{"formula": "the aqueous reaction H2O + Si(OH)2(OSiH3)2 → SiH3(OH) + Si(OH)3(OSiH3)", "case": "undissociated molecules at 1 mol/L in pure water, no explicit solvent", "xc": "LC-ωPBE-D3(BJ)/SMD//B3LYP-D4", "remark": "checked against only a few measurements", "reaction Gibbs energy ΔrG at 25 °C [kJ/mol]": 8.9}
{"formula": "Br2 + GeH2(GeH3)2 → HBr + GeHBr(GeH3)2 (in water)", "case": "undissociated molecules at 1 mol/L in pure water, no explicit solvent", "xc": "ωB97M-V/C-PCM//B3LYP-D4", "remark": "checked against only a few measurements", "reaction Gibbs energy ΔrG at 25 °C [kJ/mol]": -185.1}
{"formula": "Br2 + In(OH)2(NH2)(H2O) → NH2Br + InBr(OH)2(H2O) (in water)", "case": "undissociated molecules at 1 mol/L in pure water, no explicit solvent", "xc": "PBE0-D3(BJ)/SMD//B3LYP-D4", "remark": "checked against only a few measurements", "reaction Gibbs energy ΔrG at 25 °C [kJ/mol]": -23.7}
{"formula": "SiF2(SiH3)2 + H2O2 → SiF2(SiH3)(OSiH3) + H2O (in water)", "case": "undissociated molecules at 1 mol/L in pure water, no explicit solvent", "xc": "PBE0-D3(BJ)/SMD//B3LYP-D4", "remark": "checked against only a few measurements", "reaction Gibbs energy ΔrG at 25 °C [kJ/mol]": -523.6}
{"formula": "HF + SiH(SiH3)(OSiH3)2 → SiHF(OSiH3)2 + SiH4 (in water)", "case": "undissociated molecules at 1 mol/L in pure water, no explicit solvent", "xc": "LC-ωPBE-D3(BJ)/SMD//B3LYP-D4", "remark": "checked against only a few measurements; the continuum hydrates HF too weakly", "reaction Gibbs energy ΔrG at 25 °C [kJ/mol]": -150.2}
{"formula": "the aqueous reaction CH3COOH + Si(NH2)3(N(SiH3)2) → Si(NH2)3(OC(O)(CH3)) + SiH3(NHSiH3)", "case": "undissociated molecules at 1 mol/L in pure water, no explicit solvent", "xc": "DLPNO-CCSD(T)/CBS//B3LYP-D4 plus ωB97M-V/SMD solvation", "remark": "checked against only a few measurements", "reaction Gibbs energy ΔrG at 25 °C [kJ/mol]": -26.0}
{"formula": "the aqueous reaction HCl + Sn(OH)2(CH3)(OSn(OH)2(CH3)) → SnCl(OH)2(CH3) + Sn(OH)3(CH3)", "case": "undissociated molecules at 1 mol/L in pure water, no explicit solvent", "xc": "LC-ωPBE-D3(BJ)/SMD//B3LYP-D4", "remark": "checked against only a few measurements", "reaction Gibbs energy ΔrG at 25 °C [kJ/mol]": -75.0}
{"formula": "the aqueous reaction SiH2(NH2)(NHSiH3) + H3PO4 → P(O)(OH)2(OSiH2NH2) + SiH3(NH2)", "case": "undissociated molecules at 1 mol/L in pure water, no explicit solvent", "xc": "DLPNO-CCSD(T)/CBS//B3LYP-D4 plus ωB97M-V/SMD solvation", "remark": "checked against only a few measurements", "reaction Gibbs energy ΔrG at 25 °C [kJ/mol]": -43.2}
{"formula": "HF + SiH(OH)(SiH3)(OSiH3) → SiF(OH)(SiH3)(OSiH3) + H2 (in water)", "case": "undissociated molecules at 1 mol/L in pure water, no explicit solvent", "xc": "ωB97M-V/SMD//B3LYP-D4", "remark": "checked against only a few measurements; the continuum hydrates HF too weakly", "reaction Gibbs energy ΔrG at 25 °C [kJ/mol]": -127.2, "ΔE_rxn (electronic) [kJ/mol]": -122.3}
{"formula": "CH3C(O)OOH + SnH3(GeH3) → CH3COOH + SnH3(OGeH3) (in water)", "case": "undissociated molecules at 1 mol/L in pure water, no explicit solvent", "xc": "ωB97M-V/C-PCM//B3LYP-D4", "remark": "checked against only a few measurements", "reaction Gibbs energy ΔrG at 25 °C [kJ/mol]": -323.5}
{"formula": "aqueous reaction H3PO4 + Ti(OH)3(OTiF(OH)2) → TiF(OH)2(OP(O)(OH)2) + Ti(OH)4", "case": "undissociated molecules at 1 mol/L in pure water, no explicit solvent", "xc": "r²SCAN-D4/SMD//B3LYP-D4", "remark": "checked against only a few measurements", "reaction Gibbs energy ΔrG at 25 °C [kJ/mol]": 6.1}